DFT results

Calculations on elpasolite Cs2NaErCl6 with r2SCAN+rVV10 yield a distance to the next valence band of 0.00 eV.
Calculations on ordered GaTeBr0.5Cl0.5 [Cm, No. 8] with r2SCAN+rVV10 yield a distance to the next valence band of 0.02 eV.
With r²SCAN, we obtain for K3YSi2O7 [P63/mmc, No. 194] a distance to the next valence band of 0.00 eV.
With r2SCAN+rVV10, we obtain for K2AcBiS4 [P2/m, No. 10] a distance to the next valence band of 0.35 eV.
With r²SCAN, we obtain for Tl2InPaF8 [I-4m2] a distance to the next valence band of 1.13 eV.
Calculations on Sr2GeS4 [Pnma] with r2SCAN+rVV10 yield a distance to the next valence band of 0.00 eV.
With r2SCAN+rVV10, we obtain for BaPt2Se3 [P41212] a distance to the next valence band of 0.00 eV.
With r2SCAN+rVV10, we obtain for LiPb2GaCl6 [R3, No. 146] a distance to the next valence band of 0.82 eV.
With r²SCAN, we obtain for Cs2UO2F4 [C2/m] a distance to the next valence band of 0.85 eV.
Calculations on Na2ZnBr4 [Pnma, No. 62] with r2SCAN+rVV10 yield a distance to the next valence band of 0.00 eV.
With r²SCAN, we obtain for ordered Sr0.5Ca0.5OHCl [P3m1, No. 156] a distance to the next valence band of 0.00 eV.
Calculations on Sr3Si2B6O16 [P-1, No. 2] with r²SCAN yield a distance to the next valence band of 0.01 eV.
With r2SCAN+rVV10, we obtain for ZnGa2Po4 [P-42m] a distance to the next valence band of 0.00 eV.
Calculations on Cs2KHTe [P4/mmm, No. 123] with r2SCAN+rVV10 yield a distance to the next valence band of 0.16 eV.
Calculations on Sr8PtSi2O14 [C2, No. 5] with r²SCAN yield a distance to the next valence band of 0.11 eV.
Calculations on CuSc2InS4 [Cmcm, No. 63] with r²SCAN yield a distance to the next valence band of 0.26 eV.
Calculations on Ag2InAlO4 [P-3m1] with r²SCAN yield a distance to the next valence band of 0.00 eV.
Calculations on C5H6N2O4 [C2/c] with r2SCAN+rVV10 yield a distance to the next valence band of 0.00 eV.
Calculations on SrCa5O6 [C2/m] with r²SCAN yield a distance to the next valence band of 0.00 eV.
With r²SCAN, we obtain for TbVO4 [I41/amd, No. 141] a distance to the next valence band of 0.04 eV.
Calculations on (ClO2)BF4 [Cc, No. 9] with r2SCAN+rVV10 yield a distance to the next valence band of 0.00 eV.
Calculations on C10H4F4O2 [P-1] with r2SCAN+rVV10 yield a distance to the next valence band of 0.03 eV.
Calculations on Li2Be2O3 [C2/c, No. 15] with r²SCAN yield a distance to the next valence band of 0.08 eV.
With r²SCAN, we obtain for In2MoO6 [P42/mnm, No. 136] a distance to the next valence band of 0.21 eV.
Calculations on Sc2CBr2 [P-3m1, No. 164] with r2SCAN+rVV10 yield a distance to the next valence band of 0.00 eV.
With r2SCAN+rVV10, we obtain for P2N7H12Br [P-1, No. 2] a distance to the next valence band of 0.05 eV.
With r²SCAN, we obtain for Ga2TeS2 [Cc] a distance to the next valence band of 1.07 eV.
Calculations on Cs2W3O9(TeO3) [P63, No. 173] with r²SCAN yield a distance to the next valence band of 0.00 eV.
With r2SCAN+rVV10, we obtain for BaMg2As2 [Pnma, No. 62] a distance to the next valence band of 0.01 eV.
With r²SCAN, we obtain for CaHfO3 [I4/mcm] a distance to the next valence band of 0.00 eV.
With r²SCAN, we obtain for Fr3K(SeO3)2 [P-3m1] a distance to the next valence band of 0.00 eV.
With r2SCAN+rVV10, we obtain for C16H11F3N2O3 [P-1, No. 2] a distance to the next valence band of 0.01 eV.